Computed values

lanthanum beryllium arsenide (LaBe3As3) in P6_3/mmc; r2SCAN+rVV10; net magnetization: 0.00 μ_B/atom
orthorhombic YNiO3 perovskite; PBE; net magnetization: 0.20 μ_B/atom
Na2CaCd3 in P63/mmc; PBE; net magnetization: 0.00 μ_B/atom
strontium beryllium phosphide (Sr2BeP2) in P2_1/c; r2SCAN+rVV10; net magnetization: 0.00 μ_B/atom
ThAsTe in P4/nmm; PBE; net magnetization: 0.00 μ_B/atom
rubidium sodium tantalum sulfide (Rb2NaTaS4) in C2; r2SCAN+rVV10; net magnetization: 0.00 μ_B/atom
W3TeSe2S3 in P2_1; r2SCAN+rVV10; net magnetization: 0.00 μ_B/atom
U2H2Te in I4/mmm; PBE; net magnetization: 0.65 μ_B/atom
MgAlB2 in R3m; r²SCAN; net magnetization: 0.00 μ_B/atom
indium tin selenide (InSnSe2) in R3m; vdW-DF-cx; net magnetization: 0.00 μ_B/atom
Li2GeN2 in P-3m1; HSE06; net magnetization: 0.00 μ_B/atom
scandium zirconium silicide (Sc3ZrSi8) in Pmm2; r²SCAN; net magnetization: 0.00 μ_B/atom
tungsten iron phosphide (WFeP) in P-62m; PBE; net magnetization: 0.12 μ_B/atom
half-Heusler LiMgP in F-43m; HSE06; net magnetization: 0.00 μ_B/atom
thallium copper oxide (TlCu2O4) in I4_1/a; PBE; net magnetization: 0.00 μ_B/atom
NSF3 in Pnma; r2SCAN+D4; net magnetization: 0.00 μ_B/atom